Calculated properties

| compound | case | method | remark | result |
|---|---|---|---|---|
| the gas-phase ligand exchange Ni(acac)2 + Al(CH3)3 → Ni(acac)(CH3) + Al(acac)(CH3)2 | acac: acetylacetonate | ωB97X-D3(BJ) | a ground state's spin is unsure | entropy of the transition state of step 2 in the 2-step triplet path relative to the isolated reactants at 298 K and 1 bar -226.6 J/(mol K); ZPE(TS) − ZPE(reactants), triplet path, step 2 of 2, reactants at infinite separation 9.6 kJ mol⁻¹ |
| vapor-phase oxidative addition (OA) step Mo(C₆H₆)(CO)₂ + HCl → MoH(C₆H₆)Cl(CO)₂ | - | ωB97X-D3(BJ) | - | transition-state entropy at 298 K and 1 bar relative to the separated reactants, singlet path -134.3 J/(mol K); ΔZPE‡, singlet, vs. separated reactants -1.8 kJ mol⁻¹ |
| gas-phase ligand exchange via proton transfer TaI₅ + HN(CH₃)₂ → Ta(N(CH₃)₂)I4 + HI | - | ωB97X-D3(BJ) | - | singlet TS entropy with respect to the isolated reactants (step 1 of 2, 298 K, 1 bar) -179.0 J/(mol K); vibrational zero-point term in H(TS) − H(separated reactants) for elementary step 1 of 2 along the singlet route 5.5 kJ mol⁻¹ |
| gas-phase ligand exchange Ir(acac)(cod) + AlI3 → Ir(cod)I + Al(acac)I2 | acac: acetylacetonate, cod: 1,5-cyclooctadiene | ωB97X-D3(BJ) | - | singlet TS entropy with respect to the isolated reactants (step 2 of 2, 298 K, 1 bar) -206.0 J/(mol K); vibrational zero-point term in H(TS) − H(separated reactants) for elementary step 2 of 2 along the singlet route 3.1 kJ mol⁻¹ |
| ReF₆ + AlI₃ → ReF₅I + AlFI₂ (gas-phase ligand exchange) | - | ωB97X-D3(BJ) | - | transition-state entropy at 298 K and 1 bar (relative to the separated reactants, doublet path, step 2 of 2) -182.1 J/(mol K); zero-point contribution to the transition-state enthalpy (relative to the separated reactants, doublet path, step 2 of 2) 6.0 kJ/mol |